1. Zr2SnC MAX phase [P63/mmc]: r²SCAN+rVV10 work of adhesion to Zn(0001) (r2SCAN+rVV10) 3.01 J m⁻², W_ad/W_coh with Zn(0001) (r²SCAN+rVV10) 2.533